With PBEsol+SOC, we obtain for TaZrMo4 (space group F-43m) a calculated Eg of 0.00 eV. With DFT (LDA), we obtain for monoclinic Mo4S7Se (space group #8) (remark: doubtful: it includes the strain energy of another functional's geometry) a heat of formation of -1.04 eV per atom. Calculations on tetragonal Ga4Ge2TeSe (space group #82) with DFT-r2SCAN yield a directional harmonic mean hole mass ⟨1/mh*⟩⁻¹ of 0.108 m_e, a maximum phonon frequency at Γ (simulation cell) of 293.3 1/cm and a mixing energy relative to Ga2GeTe and Ga2GeSe in the I-42d structure of 8.903 meV/atom. Calculations on ZrGaAl2 (space group I4/mmm) (at 10 GPa) with vdW-DF3-opt1 yield a DOS within ~0.2 eV of EF of 0.297 states/eV per atom and an avg. Fermi velocity vF of 6.773 10⁵ m/s. With DFT (LDA), we obtain for monoclinic Mg2Sr3BaAs4 (space group #8) a mixing energy relative to Ba2MgAs2 and Sr2MgAs2 in the Cmc21 structure of 15.47 meV/atom. Calculations on monoclinic TaBiBa2O6 (biaxially strained by +2% in the (100) plane) with DFT-PBEsol yield an E_strain of 10.43 meV/atom and a half-trace of the in-plane stress tensor (compression negative) of 5.201 GPa. With DFT (LDA), we obtain for rhombohedral Cu3Mg2S4Te (space group #160) (+1.5% [0001] uniaxial strain) an average volume per atom of 20.3 Å³ per atom. With DFT-r2SCAN, we obtain for trigonal NbTa2SiC4 (space group #156) a heat of formation of -0.08 eV per atom. With DFT-PBEsol, we obtain for tetragonal Au2RhLu (space group #123) a K0 of 164 GPa. With DFT-PBEsol, we obtain for monoclinic Sr2SiS4 (space group #11) a heat of formation of -1.64 eV per atom. With DFT-HSE06, we obtain for orthorhombic Zr2MgO5 (space group #63) a maximum phonon frequency at Γ (simulation cell) of 736.5 1/cm. As measured, VO2 (P42/mnm) has a = 4.55, c = 2.86 Å (rutile, high-temperature phase, above 68 C) and a density of 4.65 g/cm³ (tetragonal, theoretical density). Calculations on rutile vanadium dioxide (space group #136) with DFT-r2SCAN yield a unit-cell parameter a of 4.540 angstrom, a unit-cell parameter c of 2.831 angstrom, a mass per unit volume of 4.722 g/cm3 and an avg. NN distance rNN of 1.910 angstrom.